* a Ga vacancy near the interface of Al2SiO5 on GaN(0001), 0.8 Å into the GaN from interface 1, the Ga face, (0001), of GaN against Al2SiO5, at a site bonded to 3 N + 1 O: r2SCAN meta-GGA (remark: one site in one model; the same calculation in HSE06 missed its lab check) defect transition level (+1/-1) above E_V of GaN 0.62 eV, defect transition level (-1/-2) above E_V of GaN 1.41 eV, defect transition level (-2/-3) above E_V of GaN 2.07 eV
* C substituting for N near the SiO₂/GaN interfaces on both polar faces, 3.9 Å into the GaN from interface 1, the Ga face, (0001), of GaN against SiO2: HISS (remark: one site in one model; the same calculation in HSE06 missed its lab check) defect transition level (+1/0) above E_V of GaN 0.41 eV, defect transition level (0/-1) above E_V of GaN 1.18 eV
* Ga_Al near the Al₂O₃/GaN(0001) interface, 4.9 Å into the amorphous Al2O3 from interface 2, the N face, (000-1), of GaN against Al2O3, at a site bonded to 5 O: HISS (remark: one site in one model; a metastable level in HSE06; includes a wider rearrangement of the stack; not converged with the cell's size; the same calculation in HSE06 missed its lab check) defect transition level (-1/-2) above E_V of GaN 3.82 eV
* nitrogen dangling bond with three Ga neighbours plus an added F atom, near the interface of Si₃N₄ grown on the polar faces of GaN, 1.0 Å into the GaN from interface 2, the N face, (000-1), of GaN against Si3N4: r2SCAN meta-GGA (remark: one site in one model; a lower structure may be missing; the passivant doesn't stay bonded at the defect; the defect moves or rebonds away from this site; its depth differs with its charge; the same calculation in HSE06 missed its lab check) defect transition level (-1/-2) above E_V of GaN 1.41 eV
* Ga-site vacancy close to the HfO₂/GaN(0001) interface, 6.1 Å into the GaN from interface 1, the Ga face, (0001), of GaN against HfO2, at a site bonded to 4 N: r2SCAN meta-GGA (remark: one site in one model; a metastable level in HSE06; the defect moves or rebonds away from this site; a broken-symmetry spin state; the same calculation in HSE06 missed its lab check) defect transition level (+2/+1) above E_V of GaN 0.26 eV